Simulation summary

crystal; space group; case; functional; atomic volume [Å³/atom]
CdHgZn₂S₄; Cm; (010) biaxial strain, ε = -2.4%; Stillinger-Weber (force field); 22